When the (100) surface of C15 CaAl2 (Fd-3m) (ending in half a plane of Al over Ca) is calculated with DFT (r2SCAN), the work function is 3.29 eV.